DFT results

Ba8PtAu2 (C2/m); r2SCAN; field gradient Vzz (Pt): 8.07 ×10²¹ V/m²; field gradient's asymmetry (Pt): 0.86; field gradient Vzz (Au): -7.34 ×10²¹ V/m²; field gradient's asymmetry (Au): 0.41; quadrupole coupling size (Au): 97.0 MHz; highest NQR line (Au): 49.9 MHz
K₂Na₃OsO₆ (potassium sodium osmium oxide) (C2/m); r2SCAN; field gradient Vzz (Os): 15.3 ×10²¹ V/m²; field gradient's asymmetry (Os): 0.42